Calculations on gaseous SnH3Cl (name: chlorotrihydridotin) with ωB97M-V without VV10//ωB97X-D3(BJ) (remark: not checked against measurements) yield a mean static electronic polarizability of 8.15 Å³.